DFT results

## trigonal MoN [P3m1, No. 156], Ge replacing Mo, 1 out of 18
DFT-HSE06 results
density of states within about 0.4 eV of the Fermi energy: 0.399 states/eV per atom

## rhombohedral Nb₃Ti₅C₈ [R3m, No. 160], B replacing C (site 2 of 8), doped with 4.17% boron
DFT-HSE06 results
density of states within about 0.4 eV of the Fermi energy: 0.195 states/eV per atom

## orthorhombic ScZrCu₁₀ [Pmmm, No. 47], neutral interstitial B, supercell size: 24 atoms
DFT-HSE06 results
density of states within about 0.4 eV of the Fermi energy: 0.413 states/eV per atom

## La2CoNiN [P4/mmm], neutral N vacancy, 30-atom cell
N12 results
density of states within about 0.4 eV of the Fermi energy: 0.737 states/eV per atom

## trigonal V₂W₇ [P3̄m1, No. 164], Re replacing W (next to 1 V and 7 W), 1 out of 28
mBEEF results
density of states within about 0.4 eV of the Fermi energy: 0.429 states/eV per atom

## rhombohedral Ti₂Hf₃C₃N₂ [R3m, No. 160], neutral interstitial H, supercell size: 40 atoms
BEEF-vdW results
density of states within about 0.4 eV of the Fermi energy: 0.267 states/eV per atom

## tetragonal Zr₂Pd₉Zn [P4/mmm, No. 123], Sc replacing Zr, 1 out of 4
r²SCAN+SOC results
density of states within about 0.4 eV of the Fermi energy: 0.526 states/eV per atom

## monoclinic MnFe₂PtCo₂ [P2/m, No. 10]
rMS-RPBEl results
density of states within about 0.4 eV of the Fermi energy: 0.619 states/eV per atom
electron spin polarization in an energy window around E_F: -49.19 %
maximum local spin moment: 3.706 μB

## orthorhombic IrBi₃O₇ [Cmcm, No. 63], P replacing Bi (4-fold site), 1 out of 12
DFT-r2SCAN results
remark: doubtful: the cell's symmetry or starting geometry may have kept it from a lower structure
density of states within about 0.4 eV of the Fermi energy: 0.319 states/eV per atom

## tetragonal VWIr₂ [P4/mmm, No. 123], neutral interstitial H, supercell size: 32 atoms
optB88-vdW results
density of states within about 0.4 eV of the Fermi energy: 0.753 states/eV per atom

## Ta4MoSe10 [Cm], neutral Se vacancy (site 1 of 10), 45-atom cell
r²SCAN+D3(BJ) results
density of states within about 0.4 eV of the Fermi energy: 0.461 states/eV per atom

## monoclinic MgAgF₄ [P2₁/c, No. 14], neutral interstitial O, supercell size: 24 atoms
DFT-r2SCAN results
density of states within about 0.4 eV of the Fermi energy: 0.283 states/eV per atom